DFT results

1. Sr₃Ca₃SnS₈ (R3̄m), n-type conduction: HSE06 + spin-orbit coupling Seebeck coefficient at 600 K (doping 1e+18 per cm³) -460 μV/K, Seebeck coefficient at 600 K (doping 1e+19 per cm³) -266 μV/K, Seebeck coefficient at 600 K (doping 1e+20 per cm³) -103 μV/K
2. Mg(H2PO4)2·2H2O (P21/c), holes: HSE06 + spin-orbit coupling (remark: The holes are so heavy that they may hop rather than move in bands, which the calculation assumes) Seebeck coefficient at 600 K (doping 1e+18 per cm³) 827 μV/K, Seebeck coefficient at 600 K (doping 1e+19 per cm³) 629 μV/K, Seebeck coefficient at 600 K (doping 1e+20 per cm³) 430 μV/K, Seebeck coefficient at 600 K (doping 1e+21 per cm³) 229 μV/K
3. MgIn₂Te₂Se₂ (C2), n-type conduction: HSE06 + spin-orbit coupling Seebeck coefficient at 600 K (doping 1e+18 per cm³) -373 μV/K, Seebeck coefficient at 600 K (doping 1e+19 per cm³) -188 μV/K, Seebeck coefficient at 600 K (doping 1e+20 per cm³) -82 μV/K
4. InGaF₄ (C2/c), n-type conduction: r²SCAN + spin-orbit coupling Seebeck coefficient at 600 K (doping 1e+18 per cm³) -506 μV/K, Seebeck coefficient at 600 K (doping 1e+19 per cm³) -310 μV/K, Seebeck coefficient at 600 K (doping 1e+20 per cm³) -137 μV/K, Seebeck coefficient at 600 K (doping 1e+21 per cm³) -84 μV/K
5. MgBe₂N₂ (P3̄m1), mobile holes (h⁺): HSE06 + spin-orbit coupling Seebeck coefficient at 600 K (doping 1e+18 per cm³) 688 μV/K, Seebeck coefficient at 600 K (doping 1e+19 per cm³) 490 μV/K, Seebeck coefficient at 600 K (doping 1e+20 per cm³) 294 μV/K, Seebeck coefficient at 600 K (doping 1e+21 per cm³) 123 μV/K
6. Ba₂Mg₂As₃ (C2/m), n-type conduction: r²SCAN + spin-orbit coupling (remark: The undoped crystal's own electrons and holes change the coefficient by 10 μV/K or more up to 10¹⁸ per cm³ at 600 K and up to 10¹⁹ at 900 K, and the second set's often at heavier doping and lower temperature too. Those values hang on the gap, and on giving electrons and holes the same relaxation time. r2SCAN usually makes a gap too narrow. HSE06 gives these bands a gap of 0.89 eV) Seebeck coefficient at 600 K (doping 1e+18 per cm³) -465 μV/K, Seebeck coefficient at 600 K (doping 1e+19 per cm³) -391 μV/K, Seebeck coefficient at 600 K (doping 1e+20 per cm³) -196 μV/K, Seebeck coefficient at 600 K (doping 1e+21 per cm³) -35 μV/K
7. In4As3P (Pmm2), electrons: HSE06 + spin-orbit coupling Seebeck coefficient at 600 K (doping 1e+18 per cm³) -202 μV/K, Seebeck coefficient at 600 K (doping 1e+19 per cm³) -75 μV/K
8. double perovskite LiBa₂ReO₆, n-type conduction: HSE06 + spin-orbit coupling Seebeck coefficient at 600 K (doping 1e+18 per cm³) -693 μV/K, Seebeck coefficient at 600 K (doping 1e+19 per cm³) -495 μV/K, Seebeck coefficient at 600 K (doping 1e+20 per cm³) -299 μV/K, Seebeck coefficient at 600 K (doping 1e+21 per cm³) -122 μV/K
9. Sr₃SbBO₃ (P6₃/mmc), mobile holes (h⁺): HSE06 + spin-orbit coupling Seebeck coefficient at 600 K (doping 1e+18 per cm³) 714 μV/K, Seebeck coefficient at 600 K (doping 1e+19 per cm³) 517 μV/K, Seebeck coefficient at 600 K (doping 1e+20 per cm³) 327 μV/K, Seebeck coefficient at 600 K (doping 1e+21 per cm³) 170 μV/K
10. Ba₃SnTeS₄ (Cmcm), mobile holes (h⁺): r²SCAN + spin-orbit coupling Seebeck coefficient at 600 K (doping 1e+18 per cm³) 717 μV/K, Seebeck coefficient at 600 K (doping 1e+19 per cm³) 519 μV/K, Seebeck coefficient at 600 K (doping 1e+20 per cm³) 323 μV/K, Seebeck coefficient at 600 K (doping 1e+21 per cm³) 133 μV/K
11. Ga₂SiSe (I4̄2d), mobile holes (h⁺): HSE06 + spin-orbit coupling Seebeck coefficient at 600 K (doping 1e+18 per cm³) 642 μV/K, Seebeck coefficient at 600 K (doping 1e+19 per cm³) 445 μV/K, Seebeck coefficient at 600 K (doping 1e+20 per cm³) 257 μV/K, Seebeck coefficient at 600 K (doping 1e+21 per cm³) 104 μV/K
12. CaBeB₂O₅ (P2₁/c), mobile holes (h⁺): HSE06 + spin-orbit coupling (remark: The holes are so heavy that they may hop rather than move in bands, which the calculation assumes) Seebeck coefficient at 600 K (doping 1e+18 per cm³) 798 μV/K, Seebeck coefficient at 600 K (doping 1e+19 per cm³) 599 μV/K, Seebeck coefficient at 600 K (doping 1e+20 per cm³) 401 μV/K, Seebeck coefficient at 600 K (doping 1e+21 per cm³) 206 μV/K
13. La₂MgO₄ (I4/mmm), mobile holes (h⁺): r²SCAN + spin-orbit coupling Seebeck coefficient at 600 K (doping 1e+18 per cm³) 760 μV/K, Seebeck coefficient at 600 K (doping 1e+19 per cm³) 562 μV/K, Seebeck coefficient at 600 K (doping 1e+20 per cm³) 364 μV/K, Seebeck coefficient at 600 K (doping 1e+21 per cm³) 177 μV/K
14. ZrAl3-type Pd3Tl (I4/mmm), electrons: r²SCAN + spin-orbit coupling (remark: The undoped crystal's own electrons and holes change the coefficient by 10 μV/K or more up to 10²¹ per cm³ at 300 K, up to 10²¹ at 600 K and up to 10²¹ at 900 K, and the second set's often at heavier doping and lower temperature too. Those values, of which some even have their sign reversed, hang on the overlap, and on giving electrons and holes the same relaxation time) Seebeck coefficient at 600 K (doping 1e+18 per cm³) 3 μV/K, Seebeck coefficient at 600 K (doping 1e+19 per cm³) 3 μV/K, Seebeck coefficient at 600 K (doping 1e+20 per cm³) 2 μV/K, Seebeck coefficient at 600 K (doping 1e+21 per cm³) -9 μV/K
15. KNaTe (Pnma), holes: HSE06 + spin-orbit coupling Seebeck coefficient at 600 K (doping 1e+18 per cm³) 654 μV/K, Seebeck coefficient at 600 K (doping 1e+19 per cm³) 457 μV/K, Seebeck coefficient at 600 K (doping 1e+20 per cm³) 266 μV/K, Seebeck coefficient at 600 K (doping 1e+21 per cm³) 100 μV/K
16. Li₃B₇O₁₂ (P1̄), n-type conduction: r²SCAN + spin-orbit coupling Seebeck coefficient at 600 K (doping 1e+18 per cm³) -545 μV/K, Seebeck coefficient at 600 K (doping 1e+19 per cm³) -348 μV/K, Seebeck coefficient at 600 K (doping 1e+20 per cm³) -164 μV/K, Seebeck coefficient at 600 K (doping 1e+21 per cm³) -42 μV/K